Calculated properties

Ir$_5$Lu$_6$Li$_{16}$Na$_9$ (space group P4/mmm) by r²SCAN -> mean ε2 of the transitions between bands from 800 to 2500 nm 14.1, mean absorption of a small sphere in water from 700 to 1350 nm 2.8 μm² per μm³, mean absorption of a small sphere in water from 400 to 700 nm 76.1 μm² per μm³
Nb$_2$SrBaO$_6$ (space group Fm$\bar{3}$m) by r²SCAN -> mean ε2 of the transitions between bands from 800 to 2500 nm 0.3, mean absorption of a small sphere in water from 700 to 1350 nm 52.9 μm² per μm³, mean absorption of a small sphere in water from 400 to 700 nm 10.4 μm² per μm³
Bi2O2(BO3) (space group Cmc21) by r²SCAN -> mean ε2 of the transitions between bands from 800 to 2500 nm 4.9, mean absorption of a small sphere in water from 700 to 1350 nm 13.6 μm² per μm³, mean absorption of a small sphere in water from 400 to 700 nm 9.1 μm² per μm³
HgRuSc$_2$ (space group P4/mmm) by r²SCAN -> mean ε2 of the transitions between bands from 800 to 2500 nm 15.4, mean absorption of a small sphere in water from 700 to 1350 nm 6.8 μm² per μm³, mean absorption of a small sphere in water from 400 to 700 nm 16.4 μm² per μm³
Sb5Te4 (space group C2/m) by r²SCAN -> mean ε2 of the transitions between bands from 800 to 2500 nm 27.6, mean absorption of a small sphere in water from 700 to 1350 nm 3.9 μm² per μm³, mean absorption of a small sphere in water from 400 to 700 nm 9.5 μm² per μm³
PtBe (space group P213) by r²SCAN -> mean ε2 of the transitions between bands from 800 to 2500 nm 36.1, mean absorption of a small sphere in water from 700 to 1350 nm 4.7 μm² per μm³, mean absorption of a small sphere in water from 400 to 700 nm 15.2 μm² per μm³
CaZrPt2As2 (space group P63/mmc) by r²SCAN -> mean ε2 of the transitions between bands from 800 to 2500 nm 19.2, mean absorption of a small sphere in water from 700 to 1350 nm 9.6 μm² per μm³, mean absorption of a small sphere in water from 400 to 700 nm 10.7 μm² per μm³
Nb$_4$SiTe$_4$ (space group Pbam), wavelength: 633, thickness: 10 by r²SCAN -> mean ε2 of the transitions between bands from 800 to 2500 nm 9.4
Mo$_6$LuSe$_8$ (space group R$\bar{3}$) by r²SCAN -> mean ε2 of the transitions between bands from 800 to 2500 nm 3.8, mean absorption of a small sphere in water from 700 to 1350 nm 1.3 μm² per μm³, mean absorption of a small sphere in water from 400 to 700 nm 7.0 μm² per μm³
CsCl-type IrLu by r²SCAN -> mean ε2 of the transitions between bands from 800 to 2500 nm 57.2, mean absorption of a small sphere in water from 700 to 1350 nm 3.7 μm² per μm³, mean absorption of a small sphere in water from 400 to 700 nm 28.6 μm² per μm³
rock-salt YSe (space group Fm-3m) by r²SCAN -> mean ε2 of the transitions between bands from 800 to 2500 nm 2.0, mean absorption of a small sphere in water from 700 to 1350 nm 4.0 μm² per μm³, mean absorption of a small sphere in water from 400 to 700 nm 56.2 μm² per μm³
Ni$_2$CaSi (space group P6$_3$/mmc) by r²SCAN -> mean ε2 of the transitions between bands from 800 to 2500 nm 9.9, mean absorption of a small sphere in water from 700 to 1350 nm 5.5 μm² per μm³, mean absorption of a small sphere in water from 400 to 700 nm 27.2 μm² per μm³